formula; case; theory; remark; nitrogen 1s ionisation energy referred to the adsorbate-free surface's vacuum level after calibration against a single measured line [eV]; EB(N 1s) − EB(substrate N 1s) [eV]
β-Si3N4(0001) surface with 6.0 NH2 and 6.0 NH groups per nm²; "surface N atom (bonded to 2 Si, and to Hf of the adsorbate; 1.5 Å below the adsorbate-free surface's top heavy atom) beside the adsorbed product of the step Hf-N-H* + TaCl5 → Hf-N-TaCl4* + HCl (earlier: HfCl4 binds at N-H and loses Cl as HCl, then NH3 replaces the grafted group's Cl with NH2, releasing HCl (three times)), adsorbed at a surface density of 0.67 × 10¹⁴ per cm²"; PBEsol ΔSCF on r2SCAN+rVV10 geometries; "its lab check passed, but had no case like this; the product may have lower forms"; 399.88; -0.67